hexagonal tungsten disilicide [P6$_{2}$22], tellurium substituting for tungsten (Te$_{W}$), 1 in 9 by PBEsol → substitution energy 6.31 eV
TiTaAl [P63/mmc] by SCAN+rVV10 → calculated electronic band gap 0.00 eV
rhombohedral MgCdSe$_{2}$ [R$\bar{3}$m] by PBEsol → mean atomic volume 21.3 Å3/atom
tetragonal CoPtNi$_{2}$Al$_{4}$(110) slab [P4mm], 6.1 Å film by HSE06 → mean density of states in a window of roughly ±0.2 eV centred on E$_{F}$ 0.284 states/eV per atom, spin polarization near the Fermi level 8.40 %, highest spin moment of any atom 1.658 μB
Rh2Ge, (100) film, about 11 Å thick by HSE06 → mean density of states in a window of roughly ±0.2 eV centred on E$_{F}$ 0.488 states/eV per atom
rhombohedral Fe$_{2}$CoNi$_{2}$ [R$\bar{3}$m] by EAM (force field) → G$_{VRH}$ 53.98 GPa, VRH Young's modulus 144.8 GPa, elastic constant C$_{11}$ 270.4 GPa, elastic constant C$_{12}$ 109.8 GPa, elastic constant C$_{13}$ 78.14 GPa, elastic constant C$_{33}$ 297.7 GPa
trigonal RuI$_{3}$ (ruthenium(III) iodide) [P$\bar{3}$1m], neutral antisite iodine on the ruthenium sublattice (I$_{Ru}$), 24-atom cell by rVV10 → mean density of states in a window of roughly ±0.4 eV centred on E$_{F}$ 0.941 states/eV per atom, spin polarization near the Fermi level -21.01 %, net magnetic moment of the simulation cell (spin only) 3.133 μB, highest spin moment of any atom 0.508 μB
rhombohedral ZrTiF$_{6}$ [R$\bar{3}$m], hafnium substituting for zirconium (Hf$_{Zr}$), 1 in 4 by EV93 → mean density of states in a window of roughly ±0.4 eV centred on E$_{F}$ 0.479 states/eV per atom, net magnetic moment of the simulation cell (spin only) 0.000 μB, highest spin moment of any atom 1.508 μB
hexagonal Fe$_{6}$Ge$_{2}$P [P$\bar{6}$2m], neutral iron monovacancy (V$_{Fe}$) (13-fold site), 27-atom cell, from the pure elements by LDA (remark: doubtful: it includes the strain energy of another functional's geometry) → defect formation energy 0.55 eV
trigonal MgYAu$_{2}$Zn$_{2}$(11$\bar{2}$0) slab [P$\bar{3}$m1], 4.4 Å film by LDA → mean density of states in a window of roughly ±0.2 eV centred on E$_{F}$ 0.663 states/eV per atom
orthorhombic InGa$_{2}$AlP$_{2}$As$_{2}$ [Fmm2] by r2SCAN → bulk modulus K 76 GPa
Nb2CrB2 [P4/mbm] by LDA → mean atomic volume 11.0 Å3/atom
FrRb2TaTe4 [I-42m] by PBEsol → average electron effective mass 0.76 m0
tetragonal Mg$_{4}$Zr$_{5}$(100) slab [I4/mmm], 14.1 Å film by PET-OMat-S (machine-learned potential) → E$_{surf}$ 1.32 J/m²
orthorhombic TaIr [Pmma] by HISS → mean density of states in a window of roughly ±0.4 eV centred on E$_{F}$ 0.564 states/eV per atom
hexagonal InGa$_{4}$Bi(11$\bar{2}$0) slab [P6/mmm], 11.8 Å film by WC (remark: doubtful) → mean density of states in a window of roughly ±0.2 eV centred on E$_{F}$ 0.472 states/eV per atom
trigonal MoReS$_{2}$Te$_{2}$ [P3m1], niobium substituting for rhenium (Nb$_{Re}$) (site 1 of 2), 1 in 6 by r2SCAN+D3(BJ) → mean density of states in a window of roughly ±0.4 eV centred on E$_{F}$ 0.383 states/eV per atom
face-centered cubic platinum by EAM (force field) → bulk modulus K 237 GPa [measured: bulk modulus = 279 GPa]
CaRh4P3 [P4/mmm], Pt substituting for Rh, 1 in 16 by HSE06 → mean density of states in a window of roughly ±0.4 eV centred on E$_{F}$ 0.273 states/eV per atom
Sb$_{2}$STe$_{2}$, bismuth substituting for tellurium (Bi$_{Te}$) (site 1 of 4) in a sheet, 1 in 8 by HSE06 → calculated largest energy gap near the Fermi level 0.817 eV, calculated HOMO-LUMO gap 0.000 eV
hexagonal BaAu$_{3}$Bi$_{3}$ [P6$_{3}$/m] by PET-MAD-S 1.6 (machine-learned potential) → heat of formation -0.38 eV/atom
HfZrTi3N5 [I4mm], C substituting for N (next to 1 Hf, 4 Ti and 1 Zr), 10% C by PBEsol → mean density of states in a window of roughly ±0.4 eV centred on E$_{F}$ 0.383 states/eV per atom
PdNi4 [C2/m], (100) surface, 10.8 Å film by MEAM (force field) → E$_{surf}$ 1.79 J/m²
orthorhombic La$_{3}$Ni$_{3}$Ge$_{2}$(110) slab [Cmcm], 7.8 Å film by HISS → calculated electronic band gap 0.00 eV